Calculated properties

Cd3Cu2ZnO6 in C2, no. 5 / GGA-PBEsol / softest optical mode frequency at q = 0 (negative if unstable) 38.48 cm-1
K2BeGeTe4 in I-4, +3% biaxial strain in the (001) plane / SOGGA11 / one-third of the trace of the high-frequency dielectric tensor 7.131 / direction-averaged n(0) 2.670
Cu2CdIn2Se5 in Cm, no. 8 / GAM / calculated band-gap energy 0.0 eV
Bi3S3O2 in I4/mmm, no. 139, +3% [100] uniaxial strain / r²SCAN+D3(BJ) / elastic strain energy 5.708 meV atom⁻¹ / uniaxial stress (tension positive) 2.978 GPa
PbGe5C2 in Pmm2, no. 25 / PET-OMAD-S (machine-learned potential) / isotropic shear modulus μ (Hill approximation) 49.06 GPa / Young's modulus (Voigt–Reuss–Hill average) 123.3 GPa / maximum phonon frequency at Γ (simulation cell) 662.8 cm-1 / Poisson's ratio (Hill) 0.257 / longitudinal wave velocity of the polycrystalline aggregate 4.743 km s⁻¹ / transverse sound velocity vt of the polycrystalline aggregate 2.714 km s⁻¹
BeCdSSe in Pmm2, no. 25 / PET-OMAD-S (machine-learned potential) / volume 20 A^3/atom
D022 tantalum trialuminide, ε_biax = -0.5% in the (100) plane / rSCAN / electronic density of states near the Fermi level (within about 0.2 eV) 0.147 states/eV per atom
hexagonal vanadium disilicide, sheared by +2.25% between the [11-20] and [1-100] axes / HSE / calculated band-gap energy 0.0 eV [observed: unstrained VSi2 (P6222): band gap = 0 eV (a metal, no gap)]
rubidium bisulfide (RbHS) in I4mm, no. 107, with the lattice vectors of CsHS / r²SCAN / average distance from each atom to its closest neighbor 1.969 Å / mean Rb-site bond distance (CN = 10) 3.567 Å
Ir5RhSi4 in C2/m, no. 12, ε_biax = +3.6% in the (001) plane / r²SCAN (remark: without LO-TO splitting) / highest-frequency Γ mode without LO–TO splitting 442 cm-1
BaCa2Y in P4/mmm, no. 123 / GGA-PBEsol / Debye temperature from elastic constants 175.6 K
FrRbAg2Te2 in P-3m1, no. 164 / PET-MAD-S 1.6+D3(BJ) (machine-learned potential) / isotropic shear modulus μ (Hill approximation) 14.52 GPa / Young's modulus (Voigt–Reuss–Hill average) 36.40 GPa / elastic stiffness coefficient c11 61.97 GPa / elastic stiffness coefficient c12 30.54 GPa / elastic stiffness coefficient c13 5.49 GPa / elastic stiffness coefficient c33 34.49 GPa